Computed values

Q: What does r²SCAN+rVV10 with HSE06 band edges give for antisite sulfur on the molybdenum sublattice (S_{Mo}) in MoSeS in #164 (remark: further charges may be stable)?
A: The acceptor ionization energy (0/−1) is 0.70 eV, the (0/−1) CTL below the CBM is 0.56 eV, the (−1/−2) CTL above the VBM is 1.23 eV and the (−1/−2) CTL below the CBM is 0.04 eV.

Task: estimate the r²SCAN with HSE06 band edges result for barium-site lanthanum (La_{Ba}) in Ba3ZnON2 in #123 (2h site at (0.5, 0.5, 0.28)) (remark: further charges may be stable).
Answer: (+1/0) CTL above the VBM 1.29 eV and donor ionization energy (+1/0) 0.00 eV